Computed values

crystal & system & functional & remark & result \\
\hline
Si(111) whose top-layer Si atoms each carry one H & etch step (*Si)3SiF + HF(g) → (*Si)2SiF2 + *SiH (HF breaking the Si-Si back bond), 1.15 nm² supercell & transition-state theory on RPBE//r²SCAN+rVV10 & r2SCAN+rVV10 missed its lab check on barriers & lg(r/s⁻¹) per free surface site at 25 °C, starting from the gas at a pressure of 1 Torr -27.5; lg(r/s⁻¹) per free surface site at 250 °C, starting from the gas at a pressure of 1 Torr -14.4; lg(r/s⁻¹) per free surface site at 600 °C, starting from the gas at a pressure of 1 Torr -7.4 \\
amorphous SiO2 with 1.4 free OH per nm² & etch step (*O)3SiF + HF(g) → (*O)2SiF2 + *OH (HF breaking the Si-O back bond), at the Si that starts bonded to F at 1.58, O at 1.62, O at 1.64 and O at 1.66 Å, whose 1.66 Å bond breaks, 1.45 nm² cell & transition-state theory on HSE06-D3(BJ)//r²SCAN+rVV10 & r2SCAN+rVV10 missed its lab check on barriers; one patch of a glass that a learned potential made; one site of one small amorphous model; the surface is metastable, as it has a lower form & log10 of the rate of passage through the TS in s⁻¹ per free site from the gas-phase reactant at 1 Torr and 25 °C -5.1; log10 of the rate of passage through the TS in s⁻¹ per free site from the gas-phase reactant at 1 Torr and 250 °C -1.9; log10 of the rate of passage through the TS in s⁻¹ per free site from the gas-phase reactant at 1 Torr and 600 °C -0.1; common logarithm of the rate coefficient in s⁻¹ for crossing the barrier from the adsorbed state at 25 °C -1.5; common logarithm of the rate coefficient in s⁻¹ for crossing the barrier from the adsorbed state at 250 °C 4.3; common logarithm of the rate coefficient in s⁻¹ for crossing the barrier from the adsorbed state at 600 °C 7.3 \\